Relaxed structures from a DFT study of these cases, among others:
- the reaction 1/2 N2(g) → N(surface) on a rearranged form of bare C54-TiSi2(001), after adsorbing 0.6 N per nm²
- the reaction N(g) → N(surface) on a rearranged form of bare C54-TiSi2(001), after adsorbing 0.6 N per nm²
- the reaction NH3(g) → N(surface) + 3/2 H2(g) on a rearranged form of bare C54-TiSi2(001), after adsorbing 0.6 N per nm²
- the removal of one surface atom as Ti(g) on a rearranged form of bare C54-TiSi2(001), after adsorbing 0.6 N per nm²
- the reaction 1/2 N2(g) → N(surface) on a rearranged form of bare C54-TiSi2(001), after adsorbing 3.8 N per nm²
- the reaction N(g) → N(surface) on a rearranged form of bare C54-TiSi2(001), after adsorbing 3.8 N per nm²
- the reaction NH3(g) → N(surface) + 3/2 H2(g) on a rearranged form of bare C54-TiSi2(001), after adsorbing 3.8 N per nm²
- the removal of one surface atom as Ti(g) on a rearranged form of bare C54-TiSi2(001), after adsorbing 3.8 N per nm²

They can include metastable forms and reference structures, such as a clean host or a free molecule. Learned potentials proposed many of the starting structures, and made any amorphous part.

The surface at one coverage (N18Si64Ti32), relaxed in r2SCAN+rVV10 with the first 48 atoms held:
114
Lattice="12.5473 0 0 -1.763 12.492 0 0 0 26" pbc="T T F"
Si 4.962 0.254 2
Ti 2.242 0.781 2
Si 12.07 1.307 2
Si 9.447 1.816 2
Ti 6.727 2.342 2
Si 4.008 2.869 2
Si 1.384 3.377 2
Ti 11.212 3.904 2
Si 8.493 4.43 2
Si 5.869 4.939 2
Ti 3.15 5.465 2
Si 0.43 5.992 2
Si 10.354 6.5 2
Ti 7.634 7.027 2
Si 4.915 7.553 2
Si 2.292 8.062 2
Ti -0.428 8.588 2
Si 9.4 9.115 2
Si 6.776 9.623 2
Ti 4.057 10.15 2
Si 1.338 10.676 2
Si -1.286 11.184 2
Ti 8.542 11.711 2
Si 5.822 12.238 2
Ti 0 0 4.127
Si 9.828 0.527 4.127
Si 7.204 1.035 4.127
Ti 4.485 1.562 4.127
Si 1.765 2.088 4.127
Si 11.689 2.596 4.127
Ti 8.97 3.123 4.127
Si 6.25 3.65 4.127
Si 3.627 4.158 4.127
Ti 0.907 4.684 4.127
Si 10.735 5.211 4.127
Si 8.112 5.719 4.127
Ti 5.392 6.246 4.127
Si 2.673 6.773 4.127
Si 0.049 7.281 4.127
Ti 9.877 7.808 4.127
Si 7.158 8.334 4.127
Si 4.534 8.842 4.127
Ti 1.815 9.369 4.127
Si -0.905 9.896 4.127
Si 9.019 10.404 4.127
Ti 6.299 10.931 4.127
Si 3.58 11.457 4.127
Si 0.956 11.965 4.127
Si 5.506 2.534 6.212
Si 9.906 4.154 6.245
Si 8.98 6.771 6.24
Si 6.327 7.27 6.249
Si 0.891 8.302 6.218
Si 10.767 8.846 6.229
Ti 8.054 9.367 6.226
Si 5.33 9.947 6.203
Si 7.257 11.94 6.242
Si 0.975 1.027 6.26
Ti 10.768 1.53 6.308
Si 8.04 2.157 6.262
Ti 2.769 3.177 6.305
Si 0.044 3.612 6.292
Ti 7.197 4.704 6.254
Si 4.432 5.317 6.308
Si 1.8 5.621 6.34
Ti -0.873 6.209 6.34
Ti 3.622 7.846 6.326
Si 9.842 11.4 6.26
Si 3.591 0.507 6.368
Si 2.646 10.458 6.394
Ti 6.376 0.058 6.475
Ti -0.073 10.934 6.456
Ti 8.674 0.866 8.221
Si 8.619 7.951 8.285
Ti 5.943 8.73 8.298
Si 10.163 3.007 8.386
Si 7.876 3.464 8.413
Ti 5.263 3.944 8.439
Si -0.613 4.595 8.442
Ti 9.479 5.521 8.353
Si 6.913 6.164 8.374
Ti 1.057 7.057 8.427
Ti 10.286 9.912 8.394
Si 7.674 10.712 8.38
N -0.377 10.876 8.409
N 6.825 0.122 8.488
Si 3.363 1.554 8.543
N 3.398 3.281 8.472
N 4.039 8.146 8.473
Si 9.3 12.388 8.459
Ti 0.222 1.977 8.625
Si 2.093 4.383 8.643
N -0.857 6.345 8.603
Si 4.025 6.448 8.634
Si 2.844 9.399 8.599
N 1.873 1.203 9.188
N 2.536 5.912 9.239
N 0.64 3.85 9.345
N 5.453 5.749 9.292
N 1.428 8.754 9.298
N 6.611 2.793 9.415
N 6.358 10.286 9.465
Si -0.454 12.182 9.608
N 12.213 0.238 9.667
N 4.431 1.001 9.736
Si 6.128 1.184 9.733
Si 10.612 7.398 9.749
Si 0.189 9.812 9.717
N 3.478 10.565 9.672
Si 5.03 11.327 9.709
N 11.264 8.962 9.937
N 0.661 11.254 10.642
Ti 2.6 11.879 10.725
N 4.608 12.456 10.969

The surface at one coverage (N24Si64Ti32), relaxed in r2SCAN+rVV10 with the first 48 atoms held:
120
Lattice="12.5473 0 0 -1.763 12.492 0 0 0 26" pbc="T T F"
Si 4.962 0.254 2
Ti 2.242 0.781 2
Si 12.07 1.307 2
Si 9.447 1.816 2
Ti 6.727 2.342 2
Si 4.008 2.869 2
Si 1.384 3.377 2
Ti 11.212 3.904 2
Si 8.493 4.43 2
Si 5.869 4.939 2
Ti 3.15 5.465 2
Si 0.43 5.992 2
Si 10.354 6.5 2
Ti 7.634 7.027 2
Si 4.915 7.553 2
Si 2.292 8.062 2
Ti -0.428 8.588 2
Si 9.4 9.115 2
Si 6.776 9.623 2
Ti 4.057 10.15 2
Si 1.338 10.676 2
Si -1.286 11.184 2
Ti 8.542 11.711 2
Si 5.822 12.238 2
Ti 0 0 4.127
Si 9.828 0.527 4.127
Si 7.204 1.035 4.127
Ti 4.485 1.562 4.127
Si 1.765 2.088 4.127
Si 11.689 2.596 4.127
Ti 8.97 3.123 4.127
Si 6.25 3.65 4.127
Si 3.627 4.158 4.127
Ti 0.907 4.684 4.127
Si 10.735 5.211 4.127
Si 8.112 5.719 4.127
Ti 5.392 6.246 4.127
Si 2.673 6.773 4.127
Si 0.049 7.281 4.127
Ti 9.877 7.808 4.127
Si 7.158 8.334 4.127
Si 4.534 8.842 4.127
Ti 1.815 9.369 4.127
Si -0.905 9.896 4.127
Si 9.019 10.404 4.127
Ti 6.299 10.931 4.127
Si 3.58 11.457 4.127
Si 0.956 11.965 4.127
Si 0.947 0.991 6.22
Si 8.02 2.117 6.188
Si 5.383 2.631 6.175
Si -0.018 3.619 6.215
Si 4.443 5.261 6.225
Si 9.014 6.606 6.216
Si 6.247 7.301 6.247
Si 0.852 8.307 6.176
Si 10.777 8.824 6.222
Si 3.619 0.511 6.34
Ti 2.695 3.123 6.312
Si 1.868 5.637 6.284
Ti 3.55 7.851 6.314
Ti 8.107 9.3 6.346
Si 5.299 9.909 6.263
Si 2.64 10.508 6.295
Si 9.817 11.531 6.311
Si 7.236 11.935 6.312
Ti 10.741 1.522 6.352
Si 9.991 4.181 6.379
Ti 7.098 4.707 6.41
Ti -0.808 6.249 6.414
Ti 4.566 12.479 6.434
Ti -0.064 10.883 6.461
Ti 4.961 3.852 8.238
Si 8.176 7.485 8.234
Ti 8.415 1.021 8.279
Si 3.996 6.476 8.324
Si 2.699 9.259 8.341
N 6.604 0.071 8.431
Ti 0.619 2.311 8.389
N -0.635 6.373 8.432
Ti 1.307 6.971 8.38
Ti 10.221 10.012 8.419
N -0.41 10.808 8.434
Si 3.609 1.574 8.52
N 2.481 2.948 8.492
N 6.773 4.585 8.466
Ti 5.864 8.518 8.477
Si 7.491 10.731 8.462
N 10.343 1.521 8.571
Si 10.469 3.261 8.616
Si 2.509 4.693 8.687
Si 11.394 0.192 8.785
N 12.012 3.601 9.233
N 1.333 8.658 9.219
N 4.939 2.272 9.327
N 8.93 11.234 9.331
N 3.13 0.33 9.549
N 0.32 0.657 9.51
Si 6.608 6.046 9.493
N 5.14 6.885 9.531
N 9.243 6.968 9.5
N 3.319 10.322 9.532
N 6.13 10.264 9.456
Si 10.933 7.204 9.628
Si 4.745 11.253 9.589
Si -0.145 12.06 9.639
N 9.392 4.037 9.669
Si -0.219 5.177 9.74
Si 0.06 9.637 9.716
Si 6.173 1.217 9.766
N 7.595 2.113 9.85
Si 7.707 3.788 9.75
N 1.455 5.412 9.775
N 11.127 8.845 9.8
Ti 2.31 11.536 10.629
N 7.376 5.205 10.808
Ti 9.331 5.561 10.757
N 11.259 5.962 10.847
N 0.43 10.887 10.841
N 4.083 12.382 10.825

The surface at one coverage (N24Si64Ti32, net moment 1 μB), relaxed in r2SCAN+rVV10 with the first 48 atoms held:
120
Lattice="12.5473 0 0 -1.763 12.492 0 0 0 26" pbc="T T F"
Si 4.962 0.254 2
Ti 2.242 0.781 2
Si 12.07 1.307 2
Si 9.447 1.816 2
Ti 6.727 2.342 2
Si 4.008 2.869 2
Si 1.384 3.377 2
Ti 11.212 3.904 2
Si 8.493 4.43 2
Si 5.869 4.939 2
Ti 3.15 5.465 2
Si 0.43 5.992 2
Si 10.354 6.5 2
Ti 7.634 7.027 2
Si 4.915 7.553 2
Si 2.292 8.062 2
Ti -0.428 8.588 2
Si 9.4 9.115 2
Si 6.776 9.623 2
Ti 4.057 10.15 2
Si 1.338 10.676 2
Si -1.286 11.184 2
Ti 8.542 11.711 2
Si 5.822 12.238 2
Ti 0 0 4.127
Si 9.828 0.527 4.127
Si 7.204 1.035 4.127
Ti 4.485 1.562 4.127
Si 1.765 2.088 4.127
Si 11.689 2.596 4.127
Ti 8.97 3.123 4.127
Si 6.25 3.65 4.127
Si 3.627 4.158 4.127
Ti 0.907 4.684 4.127
Si 10.735 5.211 4.127
Si 8.112 5.719 4.127
Ti 5.392 6.246 4.127
Si 2.673 6.773 4.127
Si 0.049 7.281 4.127
Ti 9.877 7.808 4.127
Si 7.158 8.334 4.127
Si 4.534 8.842 4.127
Ti 1.815 9.369 4.127
Si -0.905 9.896 4.127
Si 9.019 10.404 4.127
Ti 6.299 10.931 4.127
Si 3.58 11.457 4.127
Si 0.956 11.965 4.127
Si 1.015 1.018 6.199
Si 8.095 2.071 6.193
Si 5.441 2.593 6.223
Si -0.003 3.629 6.226
Si 6.367 7.267 6.223
Si 0.93 8.322 6.199
Si 10.79 8.834 6.199
Si 5.362 9.955 6.217
Si 7.236 11.972 6.248
Ti 10.793 1.534 6.321
Si 9.917 4.167 6.309
Si 4.396 5.315 6.35
Si 1.853 5.675 6.276
Ti -0.815 6.244 6.339
Si 9.005 6.629 6.288
Ti 3.624 7.852 6.323
Ti 8.087 9.384 6.259
Si 2.726 10.519 6.314
Si 9.828 11.457 6.332
Si 3.553 0.493 6.427
Ti 2.704 3.191 6.361
Ti 7.146 4.694 6.383
Ti -0.058 10.889 6.419
Ti 6.374 0.065 6.501
Si 8.595 7.908 8.228
Ti 8.63 0.961 8.298
N 7.108 4.607 8.301
N -0.641 6.181 8.342
Si 7.61 10.776 8.319
Ti 0.333 2.222 8.39
Ti 1.141 7.171 8.386
Ti 5.941 8.655 8.408
Ti 10.263 9.977 8.442
N -0.281 10.615 8.377
N 11.021 1.567 8.453
Si 10.157 3.169 8.512
Ti 5.078 3.85 8.48
N 3.977 8.126 8.482
Si 2.841 9.467 8.457
N 6.765 0.254 8.567
N 3.171 3.171 8.623
Si 3.89 6.414 8.598
Si 3.11 1.423 8.657
Si 1.921 4.378 8.687
Si 9.274 12.33 8.757
N 1.569 0.952 9.206
N 2.381 5.922 9.204
N 7.333 7.425 9.35
N 8.841 2.596 9.442
Si 11.599 4.785 9.406
N 9.879 8.166 9.416
N 6.329 10.331 9.416
N 0.504 3.875 9.503
N 5.05 5.663 9.53
Si 6.706 5.859 9.459
Si 0.708 9.676 9.489
Si 11.308 7.248 9.615
N 3.517 10.527 9.62
Si -0.496 11.845 9.644
Si 7.569 3.633 9.722
Si 5.017 11.369 9.709
N 4.221 0.81 9.784
N 10.368 11.623 9.824
Si 5.907 1.14 9.88
N 6.1 2.795 9.882
N 0.12 8.169 9.884
N 10.814 5.867 10.583
N 0.755 11.037 10.614
N 7.722 5.088 10.679
Ti 8.987 6.524 10.657
Ti 2.598 11.72 10.778
N 4.521 12.385 11.039
